Calculated properties

MnTl2Sb2S6 (C2/m) was studied in r2SCAN+rVV10, where its mean Bader basin volume (Tl) equals 29.3 Å³, its mean Bader basin volume (Mn) equals 10.6 Å³, its mean Bader basin volume (Sb) equals 18.2 Å³ and its mean Bader basin volume (S) equals 26.8 Å³. Within r2SCAN+rVV10, SnRbF3 (Pmmn) is found to have a mean Bader basin volume (Rb) of 25.8 Å³, a mean Bader basin volume (Sn) of 27.3 Å³ and a mean Bader basin volume (F) of 16.6 Å³. InCdAgCl6 (P-31c) was studied in r2SCAN+rVV10, where its mean Bader basin volume (Ag) equals 19.6 Å³, its mean Bader basin volume (Cd) equals 15.7 Å³, its mean Bader basin volume (In) equals 13.6 Å³ and its mean Bader basin volume (Cl) equals 28.4 Å³. Li4AgNp3Se8 (R-3m) was studied in r²SCAN, where its mean Bader basin volume (Li) equals 4.1 Å³, its mean Bader basin volume (Ag) equals 19.9 Å³, its mean Bader basin volume (Np) equals 20.6 Å³ and its mean Bader basin volume (Se) equals 34.5 Å³. TbRbS2 (R-3m) was studied in r2SCAN+rVV10, where its mean Bader basin volume (Rb) equals 27.1 Å³, its mean Bader basin volume (Tb) equals 16.3 Å³ and its mean Bader basin volume (S) equals 32.6 Å³. Within r²SCAN, Rh17La7P12 (C2/m) is found to have a mean Bader basin volume (La) of 19.3 Å³, a mean Bader basin volume (Rh) of 16.7 Å³ and a mean Bader basin volume (P) of 15.5 Å³. Co5ZrP2 (Immm) was studied in r²SCAN, where its mean Bader basin volume (Zr) equals 13.0 Å³, its mean Bader basin volume (Co) equals 10.9 Å³ and its mean Bader basin volume (P) equals 13.1 Å³. Y6Ge2TeSe3 (C2/m) was studied in r2SCAN+rVV10, where its mean Bader basin volume (Y) equals 16.2 Å³, its mean Bader basin volume (Ge) equals 34.6 Å³, its mean Bader basin volume (Te) equals 37.9 Å³ and its mean Bader basin volume (Se) equals 33.0 Å³. Within r²SCAN, Cu5Ni6As (Immm) is found to have a mean Bader basin volume (Ni) of 10.9 Å³, a mean Bader basin volume (Cu) of 10.9 Å³ and a mean Bader basin volume (As) of 13.5 Å³. Y3ZnSn3 (C2/m) was studied in r²SCAN, where its mean Bader basin volume (Y) equals 18.1 Å³, its mean Bader basin volume (Zn) equals 20.3 Å³ and its mean Bader basin volume (Sn) equals 34.4 Å³. Pd5Fe (P-62m) was studied in r²SCAN, where its mean Bader basin volume (Fe) equals 10.9 Å³ and its mean Bader basin volume (Pd) equals 15.3 Å³. Within r²SCAN, Cr8Ta3Ti (P3m1) is found to have a mean Bader basin volume (Ti) of 10.0 Å³, a mean Bader basin volume (Ta) of 15.6 Å³ and a mean Bader basin volume (Cr) of 13.2 Å³. Within r²SCAN, AgBa3SbO6 (R-3c) is found to have a mean Bader basin volume (Ag) of 20.5 Å³, a mean Bader basin volume (Ba) of 23.7 Å³, a mean Bader basin volume (Sb) of 9.0 Å³ and a mean Bader basin volume (O) of 14.1 Å³. C4H4O5N (P-1) was studied in r2SCAN+rVV10, where its mean Bader basin volume (C) equals 6.0 Å³, its mean Bader basin volume (H) equals 1.5 Å³, its mean Bader basin volume (O) equals 16.6 Å³ and its mean Bader basin volume (N) equals 14.0 Å³. C18H12Br2S4 (P21/c) was studied in r2SCAN+rVV10, where its mean Bader basin volume (C) equals 10.5 Å³, its mean Bader basin volume (H) equals 6.7 Å³, its mean Bader basin volume (S) equals 24.9 Å³ and its mean Bader basin volume (Br) equals 35.9 Å³. Within r²SCAN, CuSbOSe (Aem2) is found to have a mean Bader basin volume (Cu) of 13.8 Å³, a mean Bader basin volume (Sb) of 19.3 Å³, a mean Bader basin volume (O) of 13.3 Å³ and a mean Bader basin volume (Se) of 25.4 Å³.